First-principles data

At the r2SCAN meta-GGA level, Co substituting for Si at the (011) twin boundary in C54 TiSi2 (substituting for Si 1.1 Å from the boundary plane, one solute atom per 1.13 nm², with a the shortest axis and c the longest) (remark: not checked against measurements) shows a segregation energy from a substitutional site in bulk TiSi2 (negative if bound) of -0.53 eV.